Task: estimate the MACE-MPA-0 (machine-learned potential) result for L12 TiPd3 (Pm-3m).
Answer: bulk modulus K 194 GPa

Experimentally, GaAs (F-43m) has a bulk modulus of 75 GPa (cubic).
Task: estimate the SevenNet-0 (machine-learned potential) result for cubic gallium arsenide.
Answer: bulk modulus K 58 GPa

When CdTe (F-43m) is measured, the bulk modulus is 42.5 GPa (zincblende, ultrasonic).
Task: estimate the GGA-PBE result for zinc-blende cadmium telluride.
Answer: bulk modulus K 36 GPa

Task: estimate the GGA-PBEsol result for HfPtSi (F-43m).
Answer: bulk modulus K 177 GPa